Calculated properties

[transition-state theory on rev-vdW-DF2//r2SCAN+rVV10] bare Ru(0001), reaction Ru(EtCp)(NC4H4) → Ru(EtCp)* + NC4H4* (Ru(EtCp)(NC4H4) = (ethylcyclopentadienyl)(pyrrolyl)ruthenium) at a full inhibitor layer of aniline (bound by aniline → C6H6N* + ½ H2; 1.9 per nm²), less one molecule per cell,, 1.57 nm² cell, gas at 10 Pa (remark: not checked against measurements; the product can fall back, so it assumes a further step that takes 1 s; with estimated vibrations): log10(net TOF / s⁻¹) at 150 °C, without competing reactions = -7.5, log10(net TOF / s⁻¹) at 250 °C, without competing reactions = -5.9, log10(net TOF / s⁻¹) at 350 °C, without competing reactions = -4.9
[PBE0-D3(BJ)//ωB97X-D3(BJ)] gas-phase dissociation ZnMe2(py) → ZnMe(py) + CH3, py: pyridine (remark: not checked against measurements): ΔE_diss(0 K) = 2.83 eV
[RPBE + Boltzmann transport with electron-phonon scattering] Cu3Au-type ZrPt₃ (remark: the same calculation in r2SCAN missed its lab check): phonon-limited electrical resistivity at 295 K = 12.2 micro-ohm cm, phonon-limited electron mean free path at 295 K, calculated as ρλ divided by the phonon-limited resistivity = 49.9 nm
[ωB97M-V//ωB97X-D3(BJ)] gas-phase dissociation RhCp(CO)(py)⁺ → RhCp(CO) + pyridine⁺, py: pyridine (remark: not checked against measurements; a ground state's spin is unsure): ΔE of dissociation at 0 K = 4.62 eV
[ωB97M-V//ωB97X-D3(BJ)] gas-phase ion-pair formation e⁻ + Ni(dmap) → Ni⁻ + dmap⁺ (rearranged) + e⁻, dmap: 1-dimethylamino-2-propoxo (remark: not checked against measurements; the double hybrid and the other functionals disagree): 0 K thermochemical threshold energy = 7.46 eV
[LAK with a full core hole on r2SCAN geometries] amorphous InGaZnO₄ cooled from the melt at 3 K/ps, O atom (neighbours Ga at 1.83 Å (which has 5 O), Zn at 2.03 Å (4 O), In at 2.14 Å (6 O), In at 2.25 Å (5 O); 3.19 Å from the defect) at an O vacancy (charge 0; the missing O was bonded to 2 In and 1 Ga; nearest metals Ga at 1.6 Å, In at 1.8 Å, In at 2.4 Å, Ga at 3.3 Å and Zn at 3.4 Å), 1 eV broadening, energy scale calibrated to ZnO's measured peak (remark: not checked against measurements; a learned potential made the glass): absolute height of the 1st of 2 peaks in the oxygen K-edge absorption spectrum = 1.21 Mb, O K-edge absorption cross section at the 2nd of 2 peaks = 0.68 Mb
[r2SCAN ΔSCF on r2SCAN+rVV10 geometries] bare Mo(110), C atom (bonded to 3 H and N, and to Mo of the surface) of intact adsorbed Ta(NMe2)5, coverage 0.89 per nm² (remark: not checked against measurements; partly dissociated, with a bond stretched by over 18%; at best metastable, as a reacted form is lower): C 1s core-level shift with respect to C bound to 3 H and N in gaseous PDMAT after adding the adsorbate-free surface's work function = -0.60 eV, initial-state part of the C 1s shift (relative to C bonded to 3 H and N in gaseous Ta(NMe2)5, after adding the adsorbate-free surface's work function) = 2.16 eV, final-state (screening) part of the C 1s shift (relative to C bonded to 3 H and N in gaseous Ta(NMe2)5, after adding the adsorbate-free surface's work function) = -2.76 eV
[HSE06 on r2SCAN+rVV10 geometries] Er-doped monoclinic ZrO₂ (P21/c) with Er on 12.5% of cation sites and charge-compensating vacancies on 3.12% of O sites, stress-free, one quasi-random Zr28Er4O62 cell (remark: not checked against measurements; a more distorted form of the stress-free polar phase is lower; 4f levels left out): offset of the highest occupied level from that of the polar Pca2_1 phase, aligned at the anions = -0.05 eV, CBM position referenced to the CBM of the polar Pca21 phase, using anion alignment = 0.06 eV
[r2SCAN meta-GGA] monoclinic gallium(III) oxide, Li interstitial, in the lowest form on its migration path (remark: not checked against measurements): relaxation volume at charge +1, Fermi level at the top of the valence band = 5.9 Å3, defect relaxation volume in charge state +1 at E_F = E_CBM = 13.1 Å3
[PBE0-D3(BJ)] gas-phase reaction GeH4 + NH3 → GeH3(NH2) + H2 (remark: not checked against measurements): ΔH_rxn at 298 K = 22.8 kJ mol⁻¹, reaction entropy at 298 K and 1 bar = -4 J/(mol K)
[r2SCAN meta-GGA] amorphous In-Ga-Zn oxide (In:Ga:Zn = 1:3:2), Ga atom (bonded to 5 O at 1.83 to 2.18 Å), defect-free, quenched sample 3 (remark: such values missed their lab check; a learned potential made the glass): ⁷¹Ga NMR quadrupolar coupling parameter C_Q = 24.3 MHz, η (EFG) = 0.48
[rev-vdW-DF2] Co(tmeda)(C2H5)Cl adsorbed on Al/Co-terminated CoAl(110), tmeda: tetramethylethylenediamine (remark: this method missed its lab check; the program warned about an electronic state; some starts fell apart, so it may be short-lived): formation energy relative to Co(s), CH₄(g), NH₃(g), HCl(g) and H₂(g) = 5.57 eV
[r2SCAN+rVV10] unsupported 2-cation-layer (001) slab cleaved from ferroelectric o-Hf₀.₅Zr₀.₅O₂ (Pca21), polar axis c, Hf and Zr in alternate planes, with 1 × (OH⁻ added on the positive face and H⁺ added on the negative face) per 26 Å² cell (remark: not checked against measurements; it may have no barrier to the lower form; sensitive to the arrangement of H; only metastable): vacuum level step across the film (positive-polarization side minus negative-polarization side) = 0.38 eV
[ωB97M-V//ωB97X-D3(BJ)] Al(O)H⁺ → AlH⁺ + O (gas phase) (remark: not checked against measurements): ΔE of dissociation at 0 K = 3.64 eV
[HSE06 hybrid DFT] H interstitial in amorphous In-Zn-O (In:Zn = 5:1) (remark: a learned potential made the glass; not checked against measurements; the RPA puts such levels lower in energy; some of its traps are shallow in r2SCAN, and may ionise in a larger cell): site-to-site variation (standard deviation) of the +1/-1 defect level = 0.22 eV, standard deviation of the (+1/-1) charge transition level over sites, after any downhill hop in each charge state = 0.20 eV
[HSE06 hybrid DFT] fluorine-on-oxygen substitutional defect in amorphous indium-gallium-zinc oxide (In:Ga:Zn molar ratio of 2:2:1), mean over 3 sites with 3 In around the replaced O (remark: a learned potential made the glass; not checked against measurements; some sites trap no further electrons; some of its traps are shallow in r2SCAN, and may ionise in a larger cell): (−/+) thermodynamic transition level below the conduction band edge = -0.61 eV